Crystal	Space group	Case	Method	Remark	Result
amorphous Ga-Zn oxide (Ga:Zn = 5:1)	-	O atom (bonded to 3 Ga; 3.68 Å from the defect) at interstitial H (charge -1; as H on metal; nearest metals Ga at 1.5 Å, Ga at 1.8 Å, Ga at 3.0 Å, Ga at 3.1 Å and Ga at 3.2 Å)	LAK on r2SCAN geometries	such values missed their lab check; a learned potential made the glass; usually not the lowest form at this charge	nuclear quadrupole coupling constant C_Q of ¹⁷O 5.72 MHz
monoclinic ZrO2	P21/c	Te on O's site, on the O site with 3 Zr neighbours at a mean 2.09 Å, net spin 0 μB at charge +2 and 1 μB at charge +1, in a metastable form at charge +1	HISS	it has rearranged away from the named sites; one charge is never the lowest (negative U); such barriers missed their lab check, and real ones can be far lower	Marcus barrier for conduction-band electron capture by the +2 charge state 0.04 eV
orthorhombic antipolar HfO2 (space group No. 61, Pbca) containing calcium on 6.25% of its cation sites and charge-balancing oxygen vacancies on 3.12% of its O sites	-	0 GPa, Hf30Ca2O62 quasirandom supercell, single configuration	r2SCAN+rVV10	-	effective coordination number of calcium 5.8; mean bond length around Ca 2.308 Å; effective coordination number of hafnium 6.6; mean bond length around Hf 2.126 Å; effective coordination number of oxygen 3.4; mean bond length around O 2.130 Å
α-BaAl2Ge2	-	crystal structure from r2SCAN, cell edges b, a, c in order of increasing length	PBEsol + Boltzmann transport with a constant mean free path	the same calculation in r2SCAN missed its lab check; the mean Hall coefficient's sign depends on the scattering that is assumed; so anisotropic that a polycrystal's value can lie far from the mean	295 K ordinary Hall coeff. (low field, B along a, − for electrons, + for holes) 14.3 ×10⁻¹⁰ m³/C; 295 K ordinary Hall coeff. (low field, B along b, − for electrons, + for holes) 39.9 ×10⁻¹⁰ m³/C; ordinary weak-field Hall coefficient at 295 K with the field along the c axis (negative for electron-like carriers) -9.69 ×10⁻¹⁰ m³/C; directional mean of the ordinary Hall coefficient for ω_cτ ≪ 1 at 295 K (R_H < 0 for electrons) 14.9 ×10⁻¹⁰ m³/C
gaseous Co(NMe2)2⁺	-	quintet, cation of: bis(dimethylamido)cobalt	PBE0-D3(BJ)//ωB97X-D3(BJ)	the triplet is spin-contaminated, so the true gap may differ much; a ground state's spin is unsure	relative electronic energy of the triplet (quintet = 0) 0.08 eV
Cl-covered Si(111)	-	reaction SiH3(g) + Cl* → SiH3Cl(g) (abstraction by a radical) at a surface Si atom, 1.15 nm² cell	r2SCAN+rVV10	-	Δμ_⊥ per cell (TS minus unreacted surface, positive toward vacuum) 0.20 e Å; TS partial charge on the reacting Cl atom (Hirshfeld partitioning) -0.08 e; outward dipole moment change Δμ per cell after the reaction step, relative to the surface before it, excluding any gas-phase product 0.03 e Å
gas-phase reaction TeMe2 + NH3 → TeMe(NH2) + CH4	-	-	transition-state theory on ωB97M(2)//PBE0-D3(BJ)	not checked against measurements; the barrier from the reactants' complex may be much higher	decadic logarithm of the rate per molecule (s⁻¹) at T = 200 °C with 100 Pa of the co-reactant -29.2; decadic logarithm of the rate per molecule (s⁻¹) at T = 300 °C with 100 Pa of the co-reactant -23.6; decadic logarithm of the rate per molecule (s⁻¹) at T = 400 °C with 100 Pa of the co-reactant -19.6
bare Pnma-NiSi(010) (shortest cell edge along b)	-	surface Si atom (bonded to 4 Ni, and to O of the adsorbate; 0.1 Å above the adsorbate-free surface's top heavy atom) beside intact adsorbed W(CO)6, at a coverage of 0.89/nm²	r2SCAN on r2SCAN+rVV10 geometries	the thin slab distorts; the surface is metastable, as it has a lower form; a bond of the surface opens	ground-state Bader charge of Si 0.99 e; Bader charge of Si with the core hole (hole charge included) 0.29 e
α-quartz SiO2(10-10) with 7.6 vicinal silanols per nm²	-	band of the O-H stretch of weakly hydrogen-bonded OH bonded to Si (5 modes per cell), 1.3 nm² supercell	PBEsol	not checked against measurements	out-of-plane IR intensity per cell 32 km/mol
step in which adsorbed Ir(CH2CHCH2)(CO)3 and adsorbed O react to give adsorbed Ir(CH2CHCH)(CO)3 and adsorbed OH on Ir(211)	-	-	harmonic transition-state theory on r2SCAN+rVV10//rev-vdW-DF2	the same calculation in rev-vdW-DF2 missed its lab check on barriers; the barrier may be far too high, as the path may not begin at the reactant's lowest pose; further bonds break past the saddle	log10 of the forward rate constant in s⁻¹ at 200 °C, per site at unit coverages -6.3; log10 of the forward rate constant in s⁻¹ at 300 °C, per site at unit coverages -2.9; log10 of the forward rate constant in s⁻¹ at 400 °C, per site at unit coverages -0.5; log10 of the reverse reaction rate per site in s⁻¹ at unit coverages and 300 °C -9.4
BaRh2P2	I4/mmm	DFT-r2SCAN optimised crystal structure	HSE06 + Boltzmann transport with a constant mean free path	not checked against measurements	transverse ordinary magnetoresistance Δρ/ρ_0 (three-axis mean, B × mean free path = 100 T·nm) 0.73 %; transverse ordinary magnetoresistance Δρ/ρ_0 (three-axis mean, B × mean free path = 1000 T·nm) 27 %; orbital contribution to the longitudinal magnetoresistance at Bλ = 100 T nm, averaged over x, y and z 0.31 %; orbital contribution to the longitudinal magnetoresistance at Bλ = 1000 T nm, averaged over x, y and z 12 %
amorphous In-Ga-Zn oxide (In:Ga:Zn = 5:1:3)	-	O atom (bonded to 2 In and 2 Zn; 3.63 Å from the defect) at interstitial H (charge -1; as H on metal; nearest metals In at 1.8 Å, In at 2.1 Å, Zn at 2.3 Å, In at 3.2 Å and In at 3.3 Å)	HSE06 on r2SCAN geometries	such values missed their lab check; a learned potential made the glass; usually not the lowest form at this charge; includes a lasting rearrangement of the glass; the sign means little, as η is near 1	nuclear quadrupole coupling constant C_Q of ¹⁷O -2.56 MHz